Calculations on an N atom (in C8H17CoN2; bonded to 2 C and Co; accepting an H bond from O; one of 2 alike) of the adsorbed product of the step O-H* + Co(iPr-amd)2 → O-Co(iPr-amd)* + HiPr-amd (iPr-amd = N,N'-diisopropylacetamidinato) on α-cristobalite SiO2(101) surface with 4.9 single silanol groups per nm² (at a coverage of 0.61/nm²) with r2SCAN ΔSCF on r2SCAN+rVV10 geometries (remark: not checked against measurements; the product may have lower forms) yield a shift in N 1s core ionisation energy relative to nitrogen attached to 3 H in NH3 gas of -2.25 eV, a N 1s CLS in the initial-state approximation, relative to N bonded to 3 H in an isolated NH3 molecule of 0.71 eV and a final-state contribution to the N 1s core-level shift relative to N bonded to 3 H in gas-phase NH3 of -2.96 eV.